Calculated properties

We ran LAK + Landauer transport on the fcc Cu(111) / C11b Re2Al(103) junction (listed from the bottom up, matched at 18:5 surface cells, strained by up to 1.5%, each crystal's close-packed rows turned from the last one's by 3°) (remark: the same calculation in r2SCAN missed its lab check on sharp joins of pure metals; an idealized interface) and found that its Sharvin-corrected specific resistance is 1.50 fΩ m², its mean probability of electron backscattering into the lower Cu for incidence from that side is 67.9 %, its average reflection probability of electrons arriving from the overlying Re2Al is 39.5 % and its G/A (Landauer) is 0.3570 ×10¹⁵ S/m².